{"compound": "elemental ruthenium (Ru)", "space_group": "#194", "system": "defect pair of interstitial hydrogen and off-center fluorine substituting for ruthenium, 96-site supercell, 3.55 Å apart, sharing no host neighbours, F beside 3 Ru, H beside 6 Ru", "method": "r2SCAN", "nearest H–Ru separation [angstrom]": 1.91}